Calculated properties

Q: What does r²SCAN give for Zr on Hf's site next to interstitial O in monoclinic HfO2 (P21/c)?
A: The E_bind for Zr_Hf[0] + O_i[2+] → (Zr_Hf–O_i)[2+] (positive if bound) is 0.04 eV, the E_bind for Zr_Hf[0] + O_i[0] → (Zr_Hf–O_i)[0] (positive if bound) is 0.06 eV and the E_bind for Zr_Hf[0] + O_i[2−] → (Zr_Hf–O_i)[2−] (positive if bound) is 0.09 eV.